First-principles data

When the reaction Si(CH3)2(N(C(CH3)(NCH3))(CH3))* → Me-amd* + Si(CH3)2* on Ru(0001) (Me-amd: N,N'-dimethylacetamidinate) is calculated with r2SCAN+rVV10//rev-vdW-DF2 (remark: the same calculation in rev-vdW-DF2 missed its lab check), the activation barrier relative to the adsorbed reactant is 0.40 eV.